Calculated properties

Cl-covered Si(001)-2×1, reaction Ge2H6(g) + Cl* → GeH3* + GeH3Cl(g) (exchange with a surface group; the two bonds swap partners) at a surface Si atom, 2.36 nm² cell by rev-vdW-DF2//r2SCAN+rVV10 (remark: not checked against measurements) => activation barrier (from the adsorbed state) 2.22 eV, transition-state energy (relative to the separated reactants) 2.01 eV
H/Si(110) surface, H-covered everywhere but the reaction site, reaction SiH3CH3(g) → SiH2CH3* + H* (dissociative adsorption; SiH2CH3 goes to the Ge atom and H to the Si atom) at two bonded surface atoms (bare Si and bare Ge), lateral cell area of 1.25 nm² by HSE06-D3(BJ)//r2SCAN+rVV10 (remark: r2SCAN+rVV10 missed its lab check on barriers) => activation barrier (from the adsorbed state) 0.50 eV, transition-state energy (relative to the separated reactants) -0.13 eV, reverse barrier 2.10 eV, overall barrier (largest rise from any state to a later one) 0.50 eV
amorphous Si3N4 with 4.3×10¹⁴ cm⁻² NH2 and 4.3×10¹⁴ cm⁻² NH, reaction N-H* + Ru(tmm)(CO)3 → N-Ru(CO)3(tmm·H)* (Ru(tmm)(CO)3 = tricarbonyl(trimethylenemethane)ruthenium), slab cell with a surface area of 1.16 nm² by ωB97M-V//r2SCAN+rVV10 (remark: r2SCAN+rVV10 missed its lab check on barriers; its edge-sharing tetrahedra may be unusually reactive; one patch of a glass that a learned potential made; the adsorbed and transition states count from slightly different forms of the surface; the reference surface relaxed to a lower form; the saddle may be that of another motion; the slab has a lower form) => activation barrier (from the adsorbed state) 1.27 eV
amorphous-phase HfO2, θ(F) = 6.7 nm⁻², ligand transfer F* + AlCl(CH3)2 → CH3* + AlFCl(CH3), which hands CH3 to a top Hf atom (originally bonded to 5 F and 1 O), A = 1.19 nm² per surface cell by ωB97M-V//r2SCAN+rVV10 (remark: r2SCAN+rVV10 missed its lab check on barriers; one patch of a glass that a learned potential made; the barrier may be largely the molecule's release from another site; the surface is metastable, as it has a lower form) => activation barrier (from the adsorbed state) 0.86 eV, transition-state energy (relative to the separated reactants) -1.06 eV, reverse barrier (from the adsorbed products) 0.30 eV, overall barrier (largest rise from any state to a later one, desorption included) 2.23 eV
bare TiN(100), reaction Ru(dmbd)(CO)3 → Ru(dmbd)(CO)2* + CO* (Ru(dmbd)(CO)3 = tricarbonyl(2,3-dimethylbutadiene)ruthenium) at a full inhibitor layer of 3-hexyne (bound by hexyne → C6H9* + ½ H2; 2.8 per nm²), 1.78 nm² cell by rev-vdW-DF2//r2SCAN+rVV10 (remark: not checked against measurements; an unconfirmed saddle; its electronic state is in doubt) => activation barrier (from the adsorbed state) 2.32 eV
(101)-oriented α-cristobalite SiO2 with 4.9 single surface silanol groups per square nanometer, etch step (*O)3Sn(OH) + HF(g) + H2O(g) → (*O)3SnF + H2O(g) + H2O(g) (HF replacing OH, with H2O as the proton's relay; Sn in place of the reacting Si atom), 1.63 nm² slab model by rev-vdW-DF2//r2SCAN+rVV10 (remark: r2SCAN+rVV10 missed its lab check on barriers; a barrierless path may exist; a higher saddle may lie on the way; a lower adsorbed state, with the proton already passed, may exist; the saddle covers only a later part of the step) => activation barrier (from the adsorbed state) 0.31 eV, overall barrier (largest rise from any state to a later one, desorption included) 1.47 eV
H-covered Ge(001)-2×1, reaction Ge2H6(g) + H* → GeH3* + GeH4(g) (exchange with a surface group; the molecule's Ge atom gives one of its own H atoms to the leaving group, and takes the surface's) at a surface Ge atom, 2.56 nm² cell by ωB97M-V//r2SCAN+rVV10 with a CCSD(T) cluster correction (remark: not checked against measurements) => activation barrier (from the adsorbed state) 1.84 eV, transition-state energy (relative to the separated reactants) 1.32 eV, reverse barrier (from the adsorbed products) 1.95 eV, overall barrier (largest rise from any state to a later one, desorption included) 1.84 eV
O-covered W(110) (0.9 O atoms per nm² on the terrace), etch step *WO2 + *O → WO3(g) (the W is an adatom, and takes O from the terrace), A = 1.13 nm² per surface cell by rev-vdW-DF2//r2SCAN+rVV10 (remark: not checked against measurements; a higher saddle may lie on the way) => activation barrier 1.14 eV, reverse barrier (from the adsorbed products) 0.26 eV, overall barrier (largest rise from any state to a later one, desorption included) 6.75 eV
bare InP(110), reaction Hf(NMe2)4 → Hf(NMe2)3* + NMe2* (dissociative adsorption), 1.47 nm² cell by HSE06-D3(BJ)//r2SCAN+rVV10 (remark: r2SCAN+rVV10 missed its lab check on barriers; a lower path may exist; the saddle may be that of another motion) => activation barrier (from the adsorbed state) 0.95 eV, transition-state energy (relative to the separated reactants) -1.34 eV, reverse barrier 0.04 eV, overall barrier (largest rise from any state to a later one) 0.95 eV
Cu2O(100) with 5.6 bridging OH per nm² (a model of copper's native oxide), carrying the product of O-H* + RuO4 → O-RuO3(OH)*, reaction RuO3(OH)* + H2 → (RuO3(OH)·H2)* (with its H-H bond parted), slab cell with a surface area of 1.43 nm² by r2SCAN+rVV10 (remark: not checked against measurements; the precursor's own reaction is doubtful) => activation barrier (from the adsorbed state) 0.65 eV, transition-state energy (relative to the separated reactants) 0.55 eV, reaction energy (from the separated reactants to the adsorbed products) -2.27 eV
amorphous Al2O3 with 7.2 OH per nm², reaction Mo(PhEt)2 → Mo(PhEt)* + PhEt (Mo(PhEt)2 = bis(ethylbenzene)molybdenum), 2.22 nm² cell by r2SCAN+rVV10 (remark: this method missed its lab check on barriers; a lower path may exist; one patch of a glass that a learned potential made; other bonds change too; the saddle may be that of another motion; the slab has a lower form) => activation barrier (from the adsorbed state) 2.20 eV, transition-state energy (relative to the separated reactants) 1.06 eV